Computed values

1. In2Al5Sb4As3 [#160], under an applied pressure of 1 GPa: DFT-PBEsol theoretical Eg (direct) 0.361 eV
2. LiAu2ZnAl [#156]: DFT-PBEsol (remark: without LO-TO splitting) maximum zone-center phonon frequency (no LO-TO splitting) 429 1/cm
3. NiAu2In4 [R-3m], on the lattice of PdAu2In4: DFT-r2SCAN (remark: without LO-TO splitting) maximum zone-center phonon frequency (no LO-TO splitting) 202 1/cm
4. Zr6PtSb2 [#189]: DFT-r2SCAN volume 22.0 Å³ per atom